Computed values

InPd6Ti [P4/mmm, No. 123] was studied in r2SCAN, where its bulk modulus equals 175 GPa.

Within r2SCAN, In3NiY3Ge2 [P-62m, No. 189] is found to have a per-atom electron population of the occupied In(5p) states of 2.2, an occupied In 5p band centre relative to EF of -3.52 eV, a per-atom electron population of the occupied Ge(4s) states of 1.3, an occupied Ge 4s band centre relative to EF of -8.99 eV, a per-atom electron population of the occupied Ge(4p) states of 3.0 and an occupied Ge 4p band centre relative to EF of -2.97 eV.

Within r2SCAN, PtSr [Cmcm, No. 63] is found to have a σ_abs/V for a small spherical nanoparticle in water at λ = 400–700 nm of 14 μm²/μm³ and a σ_abs/V for a small spherical nanoparticle in water at λ = 700–1350 nm of 5.7 μm²/μm³.

Within r2SCAN+rVV10, C2H10AlB5N2O10 [Pc, No. 7] is found to have a calculated bandgap energy of 5.9 eV.

Within r2SCAN, Pu3Cs4O10 [Amm2, No. 38] is found to have an effective density of states for holes at T = 300 K of 2.1e+20 cm⁻³, a splitting between the top valence band and the next same-spin band of 0.18 eV and an energy distance to the opposite-spin VBM of 1.07 eV.

Al2PdBa [Cmcm, No. 63] was studied in r2SCAN, where its unscreened free-electron (Drude) plasma energy equals 3.88 eV, its minimum unscreened plasma energy over polarizations equals 2.86 eV, its lowest plasmon energy equals 10.90 eV, its −ε′/ε″ (633 nm) equals 0.28, its percentage of solar radiation absorbed by an opaque slab equals 44 % and its VLT (10 nm film) equals 45 %.

NaCoPO4 [Pnma] was studied in r2SCAN+U, where its total magnetic moment per atom equals 0.0 μB/atom.

Within r2SCAN + SOC, C17H17BrClNO3 [P-1] is found to have a spin splitting of the valence band of 0.00 meV, a VB spin-splitting coefficient α of 0.00 eV Å, a spin splitting of the conduction band of 0.00 meV and a conduction-band spin-splitting constant α of 0.00 eV Å.

AlGa2ScS6 [C2/c, No. 15] was studied in r2SCAN, where its ratio of bulk modulus to shear modulus equals 1.98, its longitudinal speed of sound equals 6.29 km s⁻¹, its transverse sound velocity equals 3.46 km s⁻¹, its mean sound speed equals 3.85 km s⁻¹, its TD equals 422 K and its minimum lattice contribution to the thermal conductivity equals 1.0 W m-1 K-1.

ZnK2PH [P2_1/m, No. 11] was studied in r2SCAN, where its closest Zn–H contact distance equals 1.70 Å, its closest Zn–P contact distance equals 2.31 Å and its closest K–H contact distance equals 2.75 Å.

C24H16Cu2FeI4N8 [P-1, No. 2] was studied in r2SCAN+rVV10, where its volume equals 12 Å³/atom.

Within r2SCAN + SOC, InCo2Ta2Sb [I-42d, No. 122] is found to have a spin splitting of the valence band of 0.00 meV and a spin splitting of the conduction band of 0.00 meV.

Ba2Ag7In12 [P-6] was studied in r2SCAN, where its average QTAIM atomic volume of Ba equals 28.3 Å³, its average QTAIM atomic volume of Ag equals 23.6 Å³ and its average QTAIM atomic volume of In equals 24.4 Å³.

Within r2SCAN+U, CsBa2Co2F11 [I-4m2] is found to have an average on-site plus induced spin moment μs per Co of 4 Bohr magnetons.

Within r2SCAN + SOC, In2CdTe4 [I-42m, No. 121] is found to have a VB split-off energy of 0.79 eV, a spin splitting of the valence band of 0.00 meV, a VB spin-splitting coefficient α of 0.12 eV Å, a spin splitting of the conduction band of 0.00 meV and a conduction-band spin-splitting constant α of 0.22 eV Å.

HgRbSe [Pmm2, No. 25] was studied in r2SCAN+rVV10, where its E_f equals -0.7 eV per atom.